Rb$_2$GeClBr$_3$ (space group Immm, orthorhombic) by AM05 → mean atomic volume 35.4 Å3/atom
ordered Mg$_{0.75}$Zn$_{0.25}$O (space group C2/m, monoclinic), +1.6% biaxial strain in the (010) plane by PET-OMat-S (machine-learned potential) → mean atomic volume 10.0 Å3/atom
LaAlSi (space group I4$_1$md, tetragonal) by PBEsol → mean atomic volume 22.2 Å3/atom
ordered Zn$_{0.75}$Cd$_{0.25}$ (space group Pm$\bar{3}$m, cubic) by MS-B86bl → mean atomic volume 16.6 Å3/atom
ZrZnPb$_2$ (space group P4/mmm, tetragonal), at 1.5 GPa by PBEsol → mean atomic volume 22.0 Å3/atom
Ba3As2P4N8O6 (space group P-1), +1.2% uniaxial strain along [001] by HSE06 → mean atomic volume 13.8 Å3/atom
PtRh$_3$ (space group Pmm2, orthorhombic) by HSE06 → mean atomic volume 14.0 Å3/atom
CaYAu$_2$Ge$_2$ (space group P$\bar{3}$m1, trigonal) by SG4 → mean atomic volume 20.8 Å3/atom
SnSi3 (space group P-4m2), +3% uniaxial strain along [100] by LDA → mean atomic volume 23.4 Å3/atom
Mg$_3$HfZr$_5$ (space group Cm, monoclinic) by PBEsol → mean atomic volume 22.6 Å3/atom
LaPdSi (space group I4$_1$md, tetragonal), +2.25% uniaxial strain along [110] by PET-OMat-S (machine-learned potential) → mean atomic volume 22.7 Å3/atom
MgAg2GeSe4 (space group I-4), +0.8% uniaxial strain along [100] by LDA → mean atomic volume 24.7 Å3/atom
Cd3Hg2Te5 (space group Imm2) by PBEsol → mean atomic volume 34.3 Å3/atom
GaAlB2As2P2 (space group Pm) by r2SCAN → mean atomic volume 17.0 Å3/atom
Pd$_3$CuAu$_2$In$_6$ (space group R$\bar{3}$, rhombohedral) by TM → mean atomic volume 20.3 Å3/atom
BaAg$_2$PtAu (space group I4mm, tetragonal) by optB88-vdW → mean atomic volume 23.9 Å3/atom